Calculated properties

- gas-phase transition structure for the formation of Si(CH₃)(OSiH₃)₂(OSi(CH₃)₃) and HCl from SiCl(CH₃)₃ and Si(OH)(CH₃)(OSiH₃)₂, singlet path; second reactant: a molecular model of a silanol beside a methyl; surface modeled: a low-k organosilicate: ωB97X-D3(BJ) r_Si–Cl (breaking bond) 2.38 Å, Mayer bond order of the breaking Si–Cl bond 0.70, r_H–O (breaking bond) 0.99 Å, Mayer bond order of the breaking H–O bond 0.81, r(Si–O) for the bond being formed 2.04 Å, Mayer's bond order for the nascent silicon-oxygen bond 0.49
- gas-phase reaction HCl + Si(NH2)3 → H + SiCl(NH2)3, second reactant: a molecular model of a K centre, which is a threefold Si with an unpaired electron; surface modeled: silicon nitride: ωB97X-D3(BJ) length of the newly formed Si–Cl bond in the second product 2.07 Å, Mayer's bond order for the new silicon-chlorine bond in the second-listed product 1.10, Si Hirshfeld charge (product 2) 0.44 e
- product complex of the gas-phase reaction SiCl3(CH2CH2CH3) + Si(NH2)4 → Si(NH2)3(NHSiCl2(CH2CH2CH3)) + HCl, singlet; second reactant: a molecular model of an amino group; surface modeled: silicon nitride: ωB97X-D3(BJ) Si-Cl bond length (bond that breaks during the reaction) 4.94 Å, Mayer bond order of the Si–Cl bond broken in the reaction 0.00, H-N bond length (bond that breaks during the reaction) 2.89 Å, Mayer bond order of the H–N bond broken in the reaction 0.00, separation of the silicon and nitrogen atoms between which the reaction forms a bond 1.70 Å, Si-N Mayer bond order (bond formed by the reaction) 1.24
- intermediate of the gas-phase reaction SiCl(CH3)3 + Si(CH3)(OSiH3)3 → Si(CH3)4 + SiCl(OSiH3)3, singlet, whose only reacting bonds are the old Si-C and the new Si-C; second reactant: a molecular model of a methyl; surface modeled: a low-k organosilicate: ωB97X-D3(BJ) separation of the silicon and chlorine atoms between which the reaction forms a bond 3.17 Å, Si-Cl Mayer bond order (bond formed by the reaction) 0.13
- gas-phase reaction SiCl(CH3)3 + cyclo[OSiH2OSiH2OSiH2OSiH2] → Si(CH3)3(OSiH2OSiH2OSiH2OSiH2Cl), second reactant: a molecular model of a siloxane ring of four Si; surface modeled: silica: ωB97X-D3(BJ) Si–Cl bond distance (reacting bond, first reactant) 2.08 Å, MBO(Si–Cl) for the reacting bond in the first reactant 1.09, first reactant's Hirshfeld charge on silicon 0.39 e, Si–O bond length (reacting bond, second reactant) 1.63 Å, MBO of the reacting Si–O bond in reactant 2 1.12, q(Si) (Hirshfeld, reacting atom of reactant 2) 0.5 e
- [SiCl(CH₃)₃···Si(NH₂)(OSiH₃)₃]‡ transition state on the gas-phase pathway to Si(CH₃)₃(NH₂) + SiCl(OSiH₃)₃, singlet path, step 1 of 2; second reactant: a molecular model of an amino group on oxide; surface modeled: silicon oxynitride: ωB97X-D3(BJ) Si-Cl bond length (bond that breaks during the reaction) 2.43 Å, Mayer bond order of the Si–Cl bond broken in the reaction 0.61, Si-N bond length (bond that breaks during the reaction) 1.78 Å, Mayer bond order of the Si–N bond broken in the reaction 0.98, separation of the silicon and nitrogen atoms between which the reaction forms a bond 2.02 Å, Si-N Mayer bond order (bond formed by the reaction) 0.65
- the intermediate in the aqueous cleavage of the Si-Cl bond of SiCl(OH)2-Cl by water (helped by HF), 3 further explicit waters, etchant at 1 mol/L, associative path; at this point: adduct: B3LYP-D4/C-PCM length of the Si–Cl bond to the leaving group 2.309 Å
- gas-phase CuCl + SiH₂I₂ ligand-exchange product complex before dissociation into CuI and SiH₂ClI, multiplicity = 1: ωB97X-D3(BJ) separation of the silicon and chlorine atoms between which the reaction forms a bond 2.02 Å, Si-Cl Mayer bond order (bond formed by the reaction) 1.24
- transition state of the gas-phase ligand exchange WOCl4 + SiH3N(CH3)2 → WO(N(CH3)2)Cl3 + SiH3Cl, reaction path with spin multiplicity 1: ωB97X-D3(BJ) r(Si–Cl) for the bond being formed 2.24 Å, Mayer's bond order for the nascent silicon-chlorine bond 0.76
- [SiCl₃(CH₂CH₂CH₃)···Si(OH)(OSiH₃)₃]‡ transition state on the gas-phase pathway to SiCl₂(OH)(CH₂CH₂CH₃) + SiCl(OSiH₃)₃, singlet path; second reactant: a molecular model of a lone silanol; surface modeled: silica: ωB97X-D3(BJ) r_Si–Cl (breaking bond) 2.78 Å, Mayer bond order of the breaking Si–Cl bond 0.24, r_Si–O (breaking bond) 1.82 Å, Mayer bond order of the breaking Si–O bond 0.69, r(Si–O) for the bond being formed 1.73 Å, Mayer's bond order for the nascent silicon-oxygen bond 0.90
- TS of the ligand exchange NbCl₅(g) + Si₂H₆(g) → NbHCl₄(g) + SiH₃SiH₂Cl(g), reaction path with spin multiplicity 1: ωB97X-D3(BJ) r(Si–Cl) for the bond being formed 2.32 Å, Mayer's bond order for the nascent silicon-chlorine bond 0.63
- gas-phase silylation TS for RhCl(PF₃)₂ + Si₂H₆ → Rh(SiH₃)(PF₃)₂ + SiH₃Cl, singlet PES, step 1/2: ωB97X-D3(BJ) separation of the silicon and chlorine atoms between which the reaction forms a bond 3.25 Å, Si-Cl Mayer bond order (bond formed by the reaction) 0.02
- SiHCl₃ + SiF₂ → SiHCl₂SiClF₂ (insertion, gas phase): ωB97X-D3(BJ) Si–Cl distance in the product (broken bond) 3.56 Å, Mayer bond order of the broken Si-Cl bond in the product 0.03, Si-Si distance (new bond in the product) 2.32 Å, Si-Si Mayer bond order (new bond in the product) 0.89, product Si-Cl bond length (bond formed by the reaction) 2.02 Å, Mayer bond order between the newly bonded Si and Cl atoms in the product 1.24
- [HfCl₄···Si(OH)(OSiH₃)₃]‡ transition state on the gas-phase pathway to Hf(OH)Cl₃ + SiCl(OSiH₃)₃, singlet path; second reactant: a molecular model of a lone silanol; surface modeled: silica: ωB97X-D3(BJ) (remark: another of the model's groups binds in the highest saddle, which may lie too low) r(Si–Cl) for the bond being formed 2.16 Å, Mayer's bond order for the nascent silicon-chlorine bond 0.85
- gaseous SiCl3(NMe2)⁺, doublet, cation of: trichloro(dimethylamino)silane: ωB97X-D3(BJ) center-to-ligand Si-Cl separation 1.989 Å, r(Si-N) 1.834 Å, Cl–Si–Cl valence angle 114 deg, smallest Cl–Si–N bond angle 104 deg, maximum Cl-Si-N angle 107 deg
- the product complex of the gas-phase reaction SiCl3(CH2CH2CH3) + Si(NH2)(OSiH3)3 → SiCl2(NH2)(CH2CH2CH3) + SiCl(OSiH3)3, singlet; second reactant: a molecular model of an amino group on oxide; surface modeled: silicon oxynitride: ωB97X-D3(BJ) Si-Cl bond length (bond that breaks during the reaction) 5.14 Å, Mayer bond order of the Si–Cl bond broken in the reaction 0.00, Si-N bond length (bond that breaks during the reaction) 3.86 Å, Mayer bond order of the Si–N bond broken in the reaction 0.00, separation of the silicon and nitrogen atoms between which the reaction forms a bond 1.70 Å, Si-N Mayer bond order (bond formed by the reaction) 1.27
- the reactant complex of the gas-phase reaction MoCl5 + Si(CH3)(OSiH3)3 → Mo(CH3)Cl4 + SiCl(OSiH3)3, doublet; second reactant: a molecular model of a methyl; surface modeled: a low-k organosilicate: ωB97X-D3(BJ) separation of the silicon and chlorine atoms between which the reaction forms a bond 3.44 Å, Si-Cl Mayer bond order (bond formed by the reaction) 0.04
- first transition state in the aqueous cleavage of the Si-Cl bond of SiCl3-Cl by acid hydrolysis with H3O⁺, 3 further explicit waters, etchant at 1 mol/L, associative path; at this point: Si-O forms: B3LYP-D4/C-PCM length of the Si–Cl bond to the leaving group 2.068 Å, magnitude of the imaginary wavenumber 136 cm⁻¹, bond-forming Si–O distance 2.239 Å, entering group–reaction centre–leaving group angle 84 deg
- gas-phase transition structure for the formation of Si(NH₂)₃(OSiCl₂(CH₂CH₂CH₃)) and HCl from SiCl₃(CH₂CH₂CH₃) and Si(OH)(NH₂)₃, singlet path; second reactant: a molecular model of a silanol on nitride; surface modeled: silicon nitride: ωB97X-D3(BJ) r_Si–Cl (breaking bond) 2.59 Å, Mayer bond order of the breaking Si–Cl bond 0.50, r_H–O (breaking bond) 1.04 Å, Mayer bond order of the breaking H–O bond 0.67, r(Si–O) for the bond being formed 1.74 Å, Mayer's bond order for the nascent silicon-oxygen bond 0.90
- saddle point for gas-phase formation of SiH₂ClSiClF₂ from SiH₂Cl₂ and SiF₂ by insertion, reaction path with spin multiplicity 1: ωB97X-D3(BJ) r_Si–Cl (breaking bond) 2.32 Å, Mayer bond order of the breaking Si–Cl bond 0.65, Si–Si bond-forming distance 2.44 Å, Mayer BO (Si-Si, forming) 0.79, r(Si–Cl) for the bond being formed 2.28 Å, Mayer's bond order for the nascent silicon-chlorine bond 0.70
- gaseous SiCl3(dmae), dmae: 2-dimethylaminoethoxo: PBE0-D3(BJ) Si-Cl internuclear separation (center-ligand) 2.036 Å, Si-O internuclear separation (center-ligand) 1.607 Å, Si-N internuclear separation (center-ligand) 3.162 Å, IAO atomic charge at the Si centre 1.31 e, Bader charge of the central Si atom 3.06 e
- transition state of the gas-phase reaction HfCp2Cl2 + cyclo[NHSiH2NHSiH2] → Hf(NHSiH2NHSiH2Cl)Cp2Cl, singlet path; second reactant: a molecular model of a silazane ring of two Si; surface modeled: silicon nitride: ωB97X-D3(BJ) r(Si–Cl) for the bond being formed 2.34 Å, Mayer's bond order for the nascent silicon-chlorine bond 0.61
- saddle point of the gas-phase SiCl(CH₃)₃ + c-(OSiH₂OSiH₂OSiH₂OSiH₂) → Si(CH₃)₃(OSiH₂OSiH₂OSiH₂OSiH₂Cl) reaction, singlet path; second reactant: a molecular model of a siloxane ring of four Si; surface modeled: silica: ωB97X-D3(BJ) r_Si–Cl (breaking bond) 2.47 Å, Mayer bond order of the breaking Si–Cl bond 0.57, r_Si–O (breaking bond) 1.71 Å, Mayer bond order of the breaking Si–O bond 0.84, r(Si–O) for the bond being formed 1.97 Å, Mayer's bond order for the nascent silicon-oxygen bond 0.49
- TS of the ligand exchange MoOCl₄(g) + SiH₂I₂(g) → MoOCl₃I(g) + SiH₂ClI(g), reaction path with spin multiplicity 1: ωB97X-D3(BJ) r(Si–Cl) for the bond being formed 2.27 Å, Mayer's bond order for the nascent silicon-chlorine bond 0.75